Computed values

Crystal & Space group & Case & Theory & Remark & Result \\
\hline
ZnHfO3 & R-3 & - & PBEsol & - & shear modulus (Hill average) 41.05 GPa; Young's modulus (Hill average) 114.0 GPa; elastic constant C11 304.6 GPa; elastic constant C12 170.9 GPa; elastic constant C13 102.6 GPa \\
trigonal Hf2SnSSe5 & P3m1 & - & PET-OMAD-S+D3(BJ) (machine-learned potential) & - & shear modulus (Hill average) 28.31 GPa; Young's modulus (Hill average) 70.04 GPa; elastic constant C11 117.8 GPa; elastic constant C12 28.70 GPa; elastic constant C13 18.31 GPa; elastic constant C33 58.60 GPa \\
PtGe7SeTe7 & Cm & - & PET-OMat-S (machine-learned potential) & - & shear modulus (Hill average) 17.56 GPa; Young's modulus (Hill average) 43.35 GPa; Poisson's ratio (Hill average) 0.235; longitudinal speed of sound in a polycrystal 2.806 km/s; transverse speed of sound in a polycrystal 1.652 km/s; elastic Debye temperature 181.6 K \\
orthorhombic Hf2Ta3Al6 & Cmmm & - & PET-OMAD-S (machine-learned potential) & - & shear modulus (Hill average) 72.02 GPa; Young's modulus (Hill average) 183.8 GPa; Poisson's ratio (Hill average) 0.276; longitudinal speed of sound in a polycrystal 4.958 km/s; transverse speed of sound in a polycrystal 2.757 km/s; elastic Debye temperature 356.1 K \\
tetragonal CsNa2PO4 & I-42m & - & PBEsol & - & shear modulus (Hill average) 22.72 GPa; Young's modulus (Hill average) 58.98 GPa; elastic constant C11 92.47 GPa; elastic constant C12 36.63 GPa; elastic constant C13 30.74 GPa \\
MgFePd6 & Cmcm & - & PET-OMat-S (machine-learned potential) & - & shear modulus (Hill average) 47.81 GPa; Young's modulus (Hill average) 126.1 GPa; highest zone-centre vibration of the computed cell 262.9 cm⁻¹; energy relative to the I4mm order 8.131 meV/atom; Poisson's ratio (Hill average) 0.319; longitudinal speed of sound in a polycrystal 4.264 km/s \\
orthorhombic Cu2CdGeS2Te2 & Fmm2 & - & PET-MAD-S 1.6+D3(BJ) (machine-learned potential) & - & shear modulus (Hill average) 21.68 GPa; Young's modulus (Hill average) 58.25 GPa; Poisson's ratio (Hill average) 0.343; longitudinal speed of sound in a polycrystal 4.035 km/s; transverse speed of sound in a polycrystal 1.971 km/s; elastic Debye temperature 230.2 K \\
Mn3MoO6 & R-3 & - & MACE-MPA-0 (machine-learned potential) & - & shear modulus (Hill average) 45.71 GPa; Young's modulus (Hill average) 122.9 GPa; elastic constant C11 211.5 GPa; elastic constant C12 109.3 GPa; elastic constant C13 97.13 GPa; elastic constant C33 163.7 GPa \\
CoP2O6 & P-31m & on the lattice of CoAs2O6 & optPBE-vdW & - & shear modulus (Hill average) 57.02 GPa; Young's modulus (Hill average) 139.4 GPa; elastic constant C11 234.7 GPa; elastic constant C12 76.10 GPa; elastic constant C13 7.28 GPa; elastic constant C33 145.6 GPa \\
monoclinic Pt2Pd5 & C2/m & - & EAM (force field) & - & shear modulus (Hill average) 61.58 GPa; Young's modulus (Hill average) 170.3 GPa; Poisson's ratio (Hill average) 0.383; longitudinal speed of sound in a polycrystal 4.659 km/s; transverse speed of sound in a polycrystal 2.030 km/s; elastic Debye temperature 279.0 K \\
orthorhombic MoFeIr2 & Pmmm & - & SevenNet-0 (machine-learned potential) & not the ground state & shear modulus (Hill average) 82.64 GPa; Young's modulus (Hill average) 226.6 GPa; Poisson's ratio (Hill average) 0.371; longitudinal speed of sound in a polycrystal 5.071 km/s; transverse speed of sound in a polycrystal 2.296 km/s; elastic Debye temperature 318.3 K \\
orthorhombic Sc3BiSe2 & Immm & - & PET-OMAD-S (machine-learned potential) & - & shear modulus (Hill average) 39.00 GPa; Young's modulus (Hill average) 99.79 GPa; Poisson's ratio (Hill average) 0.279; longitudinal speed of sound in a polycrystal 4.471 km/s; transverse speed of sound in a polycrystal 2.474 km/s; elastic Debye temperature 293.8 K \\
monoclinic BaTeCl & C2/m & - & SevenNet-l3i5 (machine-learned potential) & doubtful: it relaxed to a cell whose proportions differ from the given one's by over 8% & shear modulus (Hill average) 7.13 GPa; Young's modulus (Hill average) 18.88 GPa; Poisson's ratio (Hill average) 0.324; longitudinal speed of sound in a polycrystal 2.470 km/s; transverse speed of sound in a polycrystal 1.259 km/s; elastic Debye temperature 126.1 K \\
orthorhombic CsCa2BiO5 & Immm & - & PBEsol & - & shear modulus (Hill average) 42.79 GPa; Young's modulus (Hill average) 111.5 GPa; Poisson's ratio (Hill average) 0.303; longitudinal speed of sound in a polycrystal 5.101 km/s; transverse speed of sound in a polycrystal 2.713 km/s; elastic Debye temperature 358.6 K \\
rhombohedral BiOF & R-3m & - & r²SCAN & - & shear modulus (Hill average) 36.09 GPa; Young's modulus (Hill average) 94.03 GPa; elastic constant C11 150.0 GPa; elastic constant C12 63.58 GPa; elastic constant C13 50.96 GPa \\
TiW3Co8 & P3m1 & - & PET-OMat-S (machine-learned potential) & - & shear modulus (Hill average) 101.7 GPa; Young's modulus (Hill average) 263.8 GPa; elastic constant C11 389.7 GPa; elastic constant C12 139.2 GPa; elastic constant C13 135.2 GPa; elastic constant C33 359.4 GPa \\
wurtzite HgS & P6_3mc & - & PBEsol & - & shear modulus (Hill average) 15.40 GPa; Young's modulus (Hill average) 42.54 GPa; elastic constant C11 81.86 GPa; elastic constant C12 52.77 GPa; elastic constant C13 43.89 GPa; elastic constant C33 91.59 GPa \\
hexagonal HfTiAsB & P6_3mc & - & PET-MAD-S 1.6 (machine-learned potential) & - & shear modulus (Hill average) 105.7 GPa; Young's modulus (Hill average) 256.4 GPa; elastic constant C11 254.6 GPa; elastic constant C12 71.29 GPa; elastic constant C13 101.2 GPa; elastic constant C33 287.8 GPa \\
tetragonal Ti2Mn2Rh2AlGe & P-4m2 & - & PET-OMat-S (machine-learned potential) & - & shear modulus (Hill average) 98.93 GPa; Young's modulus (Hill average) 253.3 GPa; elastic constant C11 323.0 GPa; elastic constant C12 129.7 GPa; elastic constant C13 123.2 GPa; elastic constant C33 330.2 GPa \\
rhombohedral ordered Hg0.25Zn0.75S & R3m & - & Stillinger-Weber (force field) & - & shear modulus (Hill average) 25.28 GPa; Young's modulus (Hill average) 68.83 GPa; elastic constant C11 119.7 GPa; elastic constant C12 63.24 GPa; elastic constant C13 63.56 GPa; elastic constant C33 123.8 GPa \\
orthorhombic Hg4LaZn & Pmma & - & PET-OMAD-S (machine-learned potential) & - & shear modulus (Hill average) 14.23 GPa; Young's modulus (Hill average) 39.54 GPa; Poisson's ratio (Hill average) 0.389; longitudinal speed of sound in a polycrystal 2.537 km/s; transverse speed of sound in a polycrystal 1.080 km/s; elastic Debye temperature 128.1 K \\
hexagonal MgTiTe2 & P6_3/mmc & on the lattice of MgZrTe2 & r²SCAN & - & shear modulus (Hill average) 31.61 GPa; Young's modulus (Hill average) 78.47 GPa; elastic constant C11 86.06 GPa; elastic constant C12 26.36 GPa; elastic constant C13 31.53 GPa; elastic constant C33 107.4 GPa \\
ScKSnS4 & Imma & - & PBEsol & - & shear modulus (Hill average) 7.50 GPa; Young's modulus (Hill average) 21.44 GPa; Poisson's ratio (Hill average) 0.430; longitudinal speed of sound in a polycrystal 4.441 km/s; transverse speed of sound in a polycrystal 1.559 km/s; elastic Debye temperature 179.3 K \\
tetragonal SnHgSe2 & P4/mmm & - & PET-OMAD-S (machine-learned potential) & - & shear modulus (Hill average) 20.03 GPa; Young's modulus (Hill average) 54.38 GPa; elastic constant C11 87.78 GPa; elastic constant C12 59.47 GPa; elastic constant C13 42.41 GPa; elastic constant C33 107.3 GPa \\
monoclinic Ba3Zn6Al3SiGe2 & C2 & - & PET-OMat-S (machine-learned potential) & - & shear modulus (Hill average) 33.70 GPa; Young's modulus (Hill average) 82.33 GPa; Poisson's ratio (Hill average) 0.222; longitudinal speed of sound in a polycrystal 4.224 km/s; transverse speed of sound in a polycrystal 2.526 km/s; elastic Debye temperature 296.2 K \\
Cu4Co3IrTe8 & R-3m & - & SevenNet-l3i5 (machine-learned potential) & - & shear modulus (Hill average) 19.14 GPa; Young's modulus (Hill average) 52.59 GPa; elastic constant C11 79.20 GPa; elastic constant C12 40.82 GPa; elastic constant C13 66.90 GPa; elastic constant C33 205.3 GPa \\
tetragonal FeNi4PdSb & P4/mmm & - & MACE-MPA-0 (machine-learned potential) & - & shear modulus (Hill average) 60.72 GPa; Young's modulus (Hill average) 159.9 GPa; elastic constant C11 196.8 GPa; elastic constant C12 105.0 GPa; elastic constant C13 126.4 GPa; elastic constant C33 204.8 GPa \\
tetragonal LaAu4Al3 & P4/mmm & on the lattice of LaAu4Ga3 & r²SCAN & - & shear modulus (Hill average) 26.58 GPa; Young's modulus (Hill average) 73.25 GPa; elastic constant C11 142.4 GPa; elastic constant C12 53.44 GPa; elastic constant C13 90.36 GPa; elastic constant C33 167.8 GPa \\
orthorhombic Ag2ZnSnS4 & Aem2 & - & MACE-MPA-0 (machine-learned potential) & - & shear modulus (Hill average) 14.36 GPa; Young's modulus (Hill average) 39.33 GPa; highest zone-centre vibration of the computed cell 333.5 cm⁻¹; energy relative to the I-42m order -0.236 meV/atom; Poisson's ratio (Hill average) 0.370; longitudinal speed of sound in a polycrystal 3.876 km/s \\
tetragonal Hg2Zn5S7 & I-4m2 & - & SevenNet-0 (machine-learned potential) & - & shear modulus (Hill average) 23.30 GPa; Young's modulus (Hill average) 62.26 GPa; elastic constant C11 101.7 GPa; elastic constant C12 33.80 GPa; elastic constant C13 53.02 GPa; elastic constant C33 86.11 GPa \\
rhombohedral Cd4Be3S6Se & R3m & - & PET-MAD-S 1.6 (machine-learned potential) & - & shear modulus (Hill average) 22.93 GPa; Young's modulus (Hill average) 61.66 GPa; elastic constant C11 91.35 GPa; elastic constant C12 46.18 GPa; elastic constant C13 45.09 GPa; elastic constant C33 153.5 GPa \\
cubic V4CuTe8 & F-43m & - & PET-OMat-S (machine-learned potential) & - & shear modulus (Hill average) 27.25 GPa; Young's modulus (Hill average) 67.75 GPa; elastic constant C11 82.28 GPa; elastic constant C12 24.87 GPa; elastic constant C44 26.31 GPa; Poisson's ratio (Hill average) 0.243 \\